First-principles data

1. wurtzite gallium nitride, Li–Mn defect pair (LiGa–MnGa), charge 0, spin 1, about Cs symmetry, nucleus: Ga with 4 N at 1.93 to 2.02 Å, 3.19 Å from the atom with the most spin: PBEsol on HSE06 geometries (remark: the isotropic part lacks core polarization) A$_{iso}$(⁶⁹Ga) 24.1 MHz, anisotropic part (A∥ − a$_{iso}$)/2 of the ⁶⁹Ga hyperfine interaction 1.60 MHz